Simulation summary

a-TiSi₂O₆, one H2 molecule, at one cell's bottleneck, in a ring of 3 Ti, 4 Si and 7 O atoms, centred 2.05 Å from the nearest atom of the undisturbed glass, closest contact H to O 2.15 Å by transition-state theory on r2SCAN+rVV10 (remark: not checked against measurements; a learned potential made the glass; uncertain by an order of magnitude or more; a real film may be far more permeable) -> log10 of the permeability in mol/(m s Pa) (that cell's, dilute gas, 25 °C) -20.4, log10 of the permeability in mol/(m s Pa) (that cell's, dilute gas, 200 °C) -17.6, log10 of the permeability in mol/(m s Pa) (that cell's, dilute gas, 400 °C) -16.2, log10 of the permeability in mol/(m s Pa) (that cell's, dilute gas, 900 °C) -14.7
elementary step CCHC(C)CHCCHC* + * → CHCCHC(C)CHC* + C* on Ru(101̄1) by harmonic transition-state theory on optB88-vdW//rev-vdW-DF2 (remark: the same calculation in rev-vdW-DF2 missed its lab check on barriers) -> log10 of the forward rate constant in s⁻¹ (200 °C) 0.5, log10 of the forward rate constant in s⁻¹ (300 °C) 2.8, log10 of the forward rate constant in s⁻¹ (400 °C) 4.4, log10 of the backward rate constant in s⁻¹ (300 °C, per site at unit coverages) 1.1